First-principles data

Within r²SCAN, PdNb4Se8 [P63/mmc] is found to have an imaginary part of the interband dielectric function at 3 eV of 11 and an imaginary part of the interband dielectric function at 5 eV of 10.
cubic TiCoCuGa [F-43m] was studied in r²SCAN, where its imaginary part of the interband dielectric function at 0.5 eV equals 53, its imaginary part of the interband dielectric function at 0.75 eV equals 44, its imaginary part of the interband dielectric function at 1 eV equals 52, its imaginary part of the interband dielectric function at 1.25 eV equals 28, its imaginary part of the interband dielectric function at 1.5 eV equals 20 and its imaginary part of the interband dielectric function at 2 eV equals 15.
Chevrel-phase Mo3Se4 was studied in r²SCAN, where its imaginary part of the interband dielectric function at 3 eV equals 12 and its imaginary part of the interband dielectric function at 5 eV equals 12.
Y3Zn2Al [P-3m1] was studied in r²SCAN, where its imaginary part of the interband dielectric function at 3 eV equals 15 and its imaginary part of the interband dielectric function at 5 eV equals 4.4.
Within r²SCAN, tetragonal CuAu6Al [I4/mmm] is found to have an imaginary part of the interband dielectric function at 3 eV of 8.4 and an imaginary part of the interband dielectric function at 5 eV of 4.7.
Within r²SCAN, cubic PdPtCuAl [F-43m] is found to have an imaginary part of the interband dielectric function at 0.5 eV of 69, an imaginary part of the interband dielectric function at 0.75 eV of 24, an imaginary part of the interband dielectric function at 1 eV of 9.9, an imaginary part of the interband dielectric function at 1.25 eV of 7.8, an imaginary part of the interband dielectric function at 1.5 eV of 11 and an imaginary part of the interband dielectric function at 2 eV of 12.
MgAu6Zn5 [Cmmm] was studied in r²SCAN, where its imaginary part of the interband dielectric function at 3 eV equals 6.3 and its imaginary part of the interband dielectric function at 5 eV equals 3.5.
Within r²SCAN, La3Cu4Sb4O2 [I4/mmm] is found to have an imaginary part of the interband dielectric function at 3 eV of 11 and an imaginary part of the interband dielectric function at 5 eV of 7.2.
hexagonal YAuZn [P6_3/mmc] was studied in r²SCAN, where its imaginary part of the interband dielectric function at 0.5 eV equals 44, its imaginary part of the interband dielectric function at 0.75 eV equals 50, its imaginary part of the interband dielectric function at 1 eV equals 38, its imaginary part of the interband dielectric function at 1.25 eV equals 20, its imaginary part of the interband dielectric function at 1.5 eV equals 14 and its imaginary part of the interband dielectric function at 2 eV equals 11.
Within r²SCAN, orthorhombic CaPdGe2 [Immm] is found to have an imaginary part of the interband dielectric function at 0.5 eV of 46, an imaginary part of the interband dielectric function at 0.75 eV of 30, an imaginary part of the interband dielectric function at 1 eV of 39, an imaginary part of the interband dielectric function at 1.25 eV of 32, an imaginary part of the interband dielectric function at 1.5 eV of 23 and an imaginary part of the interband dielectric function at 2 eV of 17.
Within r²SCAN, cubic Cs3MnH6 [Fm-3m] is found to have an imaginary part of the interband dielectric function at 0.5 eV of 11, an imaginary part of the interband dielectric function at 0.75 eV of 0.99, an imaginary part of the interband dielectric function at 1 eV of 0.00, an imaginary part of the interband dielectric function at 1.25 eV of 0.01, an imaginary part of the interband dielectric function at 1.5 eV of 0.11 and an imaginary part of the interband dielectric function at 2 eV of 0.38.
tetragonal ScMg2SnC [P4/mmm] was studied in r²SCAN, where its imaginary part of the interband dielectric function at 0.5 eV equals 48, its imaginary part of the interband dielectric function at 0.75 eV equals 26, its imaginary part of the interband dielectric function at 1 eV equals 17, its imaginary part of the interband dielectric function at 1.25 eV equals 18, its imaginary part of the interband dielectric function at 1.5 eV equals 16 and its imaginary part of the interband dielectric function at 2 eV equals 9.2.
Within r²SCAN, tetragonal Sr2Ni3RhSb4 [P-4m2] is found to have an imaginary part of the interband dielectric function at 0.5 eV of 51, an imaginary part of the interband dielectric function at 0.75 eV of 43, an imaginary part of the interband dielectric function at 1 eV of 27, an imaginary part of the interband dielectric function at 1.25 eV of 20, an imaginary part of the interband dielectric function at 1.5 eV of 13 and an imaginary part of the interband dielectric function at 2 eV of 10.
orthorhombic V2FeRh3 [Cmmm] was studied in r²SCAN, where its imaginary part of the interband dielectric function at 3 eV equals 26 and its imaginary part of the interband dielectric function at 5 eV equals 8.2.
tetragonal ScMg2Co [P4mm] was studied in r²SCAN, where its imaginary part of the interband dielectric function at 3 eV equals 13 and its imaginary part of the interband dielectric function at 5 eV equals 4.8.
HfRhGa4 [Cmcm] was studied in r²SCAN, where its imaginary part of the interband dielectric function at 0.5 eV equals 52, its imaginary part of the interband dielectric function at 0.75 eV equals 46, its imaginary part of the interband dielectric function at 1 eV equals 34, its imaginary part of the interband dielectric function at 1.25 eV equals 31, its imaginary part of the interband dielectric function at 1.5 eV equals 31 and its imaginary part of the interband dielectric function at 2 eV equals 28.